Simulation summary

compound	space group	system	theory	1D u_rms (Sn, 298 K, PBEsol) [Å]
orthorhombic ZrPtSn	Pnma, #62	element: Sn	PBEsol, harmonic	0.079